First-principles data

Crystal, Space group, System, Functional, Remark, Result
As1 Ho1 Mo1 Na2 O8, Ibca, -, r²SCAN, -, average volume per atom 14.9 A^3/atom
La2W3O12 (lanthanum(III) tungstate), C2/c, -, HSE06, -, "calculated smallest direct band-gap energy Eg,dir 5.43 eV; calculated electronic band gap Eg with SOC included 5.33 eV"
Ba1 In2, Imma, -, r2SCAN+rVV10, -, compression modulus 37 GPa
Mn1 N3 Na3 Sr1, R-3, "neutral N vacancy (V(N)), N-rich growth conditions", r²SCAN, -, formation energy 1.99 eV
Ca1 Cd1 Ge1, P-62m, (11-21) face, r²SCAN, -, "r2SCAN E_ads(H2, molecular) -0.12 eV"
Al15 Cr1 O48 Y16, P-1, -, r2SCAN0, the magnetic order is undecided, magnetic moment 0.04 μ_B/atom
I1 La2 Ni2, C2/m, NM calculation, r2SCAN+rVV10, -, ρ 6.71 g/cm^3; cohesive energy Ec 4.72 eV atom⁻¹; density of states at the Fermi energy 0.576 per eV per atom
Ba3 In2 O6, I4/mmm, -, r²SCAN, -, elongation of the Wulff polyhedron 1; equilibrium morphology flatness 1.1; fraction of the Wulff shape covered by the predominant {hkl} family 49 %; ⟨γ⟩_Wulff 0.77 J/m2; formation energy ΔEf for a 5 nm crystallite -2.302 eV atom⁻¹; particle sphericity from the Wulff construction 0.90
Pd7Au5, P-4m2, -, r²SCAN, -, ρ 15.00 g/cm^3; E_compound − E_competing phases 6 meV atom⁻¹; cohesive energy Ec 3.90 eV atom⁻¹; density of states at the Fermi energy 0.77 per eV per atom
Gd2 N3 Zr2, C2/m, -, r²SCAN, -, shear modulus G 99 GPa; E-modulus 245 GPa
Sc5Ga2Sb2, Cmce, -, r²SCAN, -, shear modulus G 43 GPa; E-modulus 110 GPa
U2Ru5In, Pbam, (031) surface, r²SCAN, -, work function φ 3.83 eV